r2SCAN ΔSCF on r2SCAN+rVV10 geometries run on bare β-Ga₂O₃ (010) surface, O atom (bonded to H and C, and to Ga of the surface; donating an H bond to O) of intact adsorbed hexafluoroacetylacetone (enol), adsorbate coverage of 0.73 per nm² (remark: not checked against measurements; the surface is metastable, as it has a lower form; at best metastable, as a reacted form is lower; a bond of the surface opens) finished: core-level O 1s binding-energy shift (relative to O bonded to H and C in gaseous Hhfac) = -0.92 eV, initial-state part of the O 1s shift (relative to O bonded to H and C in gaseous Hhfac) = 0.47 eV, final-state (screening) part of the O 1s shift (relative to O bonded to H and C in gaseous Hhfac) = -1.39 eV
LAK ΔSCF on r2SCAN geometries run on amorphous In-Ga-Zn oxide (In:Ga:Zn = 1:4:1), O atom (neighbours Ga at 1.85 Å (which has 4 O), Ga at 1.92 Å (4 O), Ga at 2.06 Å (4 O); 2.32 Å from the defect) at an O vacancy holding one H (charge +1; as H on metal; the missing O was bonded to 3 Ga and 1 Zn; nearest metals Ga at 1.8 Å, Ga at 2.0 Å, Ga at 2.4 Å, Zn at 2.6 Å and Ga at 3.6 Å) (remark: not checked against measurements; a learned potential made the glass; without the cell's charged background, about 0.2 eV higher per unit of positive charge) finished: core-level O 1s binding-energy shift (relative to its element's mean in the defect-free film) = 0.70 eV
PBEsol ΔSCF on r2SCAN+rVV10 geometries run on hydroxylated α-cristobalite SiO₂(101) (single silanols, 4.9 OH/nm²), O atom (in C12H29O4Zr; bonded to H, C and Zr; donating an H bond to O) of reacted Zr(OiPr)4 (turned into C12H29O4Zr (with H from the slab, on O)), adsorbate coverage of 0.61 per nm² (remark: not checked against measurements; other products may be lower) finished: core-level O 1s binding-energy shift (relative to O bonded to C and Zr in gaseous Zr(OiPr)4) = 1.90 eV
r2SCAN ΔSCF on r2SCAN+rVV10 geometries run on bare Cu(111), O atom (bonded to C and Al, and to Cu of the surface) of intact adsorbed AlMe2(OiPr), coverage 0.67 per nm² (remark: not checked against measurements) finished: core-level O 1s binding-energy shift (relative to O bonded to C and Al in gaseous AlMe2(OiPr), after adding the adsorbate-free surface's work function) = -1.09 eV, initial-state part of the O 1s shift (relative to O bonded to C and Al in gaseous AlMe2(OiPr), after adding the adsorbate-free surface's work function) = 1.45 eV, final-state (screening) part of the O 1s shift (relative to O bonded to C and Al in gaseous AlMe2(OiPr), after adding the adsorbate-free surface's work function) = -2.54 eV